Computed values

We ran r2SCAN on the Sc_Si-Cᵢ complex in 4H-carborundum (4H, q = 0, Cs symmetry) and found that its bond length C-C (at the defect) is 1.298 Å and its net spin moment is 1 μB.